First-principles data

[r²SCAN with HSE06 band edges] BaZr₂F₁₀ (space group C2/c), Ta_Zr center: unpaired electron count at charge -1 = 2
[r²SCAN with HSE06 band edges] MgNH (space group P6/m), V_Mg center, Wyckoff 6j, x = 0.07, y = 0.43, z = 0: unpaired electron count at charge -1 = 1
[r²SCAN with HSE06 band edges] Sr₂InTaO₆ (space group P2₁/c), V_Ta center: unpaired electron count at charge +3 = 2, unpaired electron count at charge +2 = 1, unpaired electron count at charge +1 = 0.00, unpaired electron count at charge -1 = 0.00
[r²SCAN with HSE06 band edges] laurionite-type Pb(OH)I, C_O center: unpaired electron count at charge 0 = 0.00
[r²SCAN with HSE06 band edges] BaZn₃V₂O₈(OH)₂ (space group R-3m), v_V center (remark: By its imaginary polar vibration the perfect crystal would distort at 0 K, and these numbers are for the undistorted form): unpaired electron count at charge +3 = 2
[r²SCAN with HSE06 band edges] Lu3Ga5O12 (space group Ia-3d), Mn on Ga's site, site 24d at 0.38 0 0.25: unpaired electron count at charge +4 = 0.00
[r²SCAN with HSE06 band edges] B-Nb₂O₅ (space group C2/c), C_O center, on the 8f position with (x, y, z) = (0.11, 0.45, 0.97): unpaired electron count at charge 0 = 0.00
[r²SCAN+rVV10 with HSE06 band edges] ZrS₂ (space group R-3m), V_Zr center: unpaired electron count at charge +2 = 0.00, unpaired electron count at charge +1 = 1, unpaired electron count at charge 0 = 0.00, unpaired electron count at charge -2 = 0.00, unpaired electron count at charge -4 = 0.00
[r²SCAN with HSE06 band edges] rutile SnO₂, V_Sn center: unpaired electron count at charge +4 = 2
[r²SCAN with HSE06 band edges] double perovskite Ba₂ScSbO₆, V_Sb center: unpaired electron count at charge +3 = 2
[r²SCAN with HSE06 band edges] LuBiO₃ (space group C2/c), Pb_Bi center: unpaired electron count at charge +1 = 0.00, unpaired electron count at charge 0 = 1, unpaired electron count at charge -1 = 0.00
[r²SCAN with HSE06 band edges] CaMg(AsO₄)F (space group C2/c), Mo_As center: unpaired electron count at charge -1 = 2